Simulation summary

## NbCo₂Ag (Fm3̄m)
LDA results
DOS near E_F (about ±0.2 eV): 0.428 states/eV per atom
mean magnitude of the group velocity on the Fermi surface: 3.502 10⁵ m/s